Simulation summary

[r²SCAN] VCrP (space group Ima2): mean Bader basin volume (V) = 9.6 Å³, mean Bader basin volume (Cr) = 10.2 Å³, mean Bader basin volume (P) = 15.9 Å³